DFT results

formula; space group; system; functional; remark; result
vacancy-ordered double perovskite Cs2TeCl6; -; biaxial ε_∥ = +2%, (001) plane; GLLB-SC; doubtful; hole mass (harmonic mean over directions) 2.563 m_e
tin zirconium titanium oxide (Sn2ZrTiO6); P4/mmm, no. 123; under 4 GPa pressure; PBEsol; -; "lattice constant a 4.010 Å; lattice constant c 7.936 Å; density 6.147 g/cm³; mean distance to the nearest neighbour 2.115 Å; shortest distance from Ti to its first shell of neighbours 1.883 Å; longest distance from Ti to its first shell of neighbours 2.005 Å"